| Crystal | Space group | Functional | Formation energy per atom [eV atom⁻¹] |
|---|---|---|---|
| Ru2CuAl3 | P4/nmm | GGA-PBEsol | -0.55 |